Simulation summary

Formula; Case; Theory; Remark; O 1s XPS binding energy shift (initial-state approximation) referenced to the mean of all O sites in the defect-free film [eV]; Initial-state O 1s core-level shift (CLS) from the same atom's binding energy in the pristine structure [eV]
non-crystalline InGaZnO₄; "O atom (bonded to 2 In, 1 Ga and 1 Zn; 3.01 Å from the defect) at interstitial H (charge +1; as a hydroxyl; nearest metals Ga at 2.6 Å, In at 2.6 Å, Zn at 2.6 Å, Zn at 2.9 Å and Ga at 3.2 Å)"; DFT-r2SCAN; "not checked against measurements; a learned potential made the glass; includes a lasting rearrangement of the glass; without the cell's charged background, about 0.2 eV higher per unit of positive charge; with the core hole its sign may differ"; -0.30; -0.94